{"formula": "InAl2SbAs2", "sg": "I-4m2", "xc": "PET-OMAD-S (machine-learned potential)", "bulk modulus [GPa]": 57}
{"formula": "hexagonal B₂Ta", "case": "-2% biaxial strain in the (11-20) plane", "xc": "DFT (PBEsol)", "electron-phonon resistivity at 300 K [μΩ cm]": 8.4, "experimental value": "unstrained B2Ta (P6/mmm): resistivity = 14 μΩ cm (298 K, probably sintered sample)"}